First-principles data

MACE-MPA-0 (machine-learned potential) run on CoAuNi2Ge4 (space group Pm) finished: bulk modulus = 112 GPa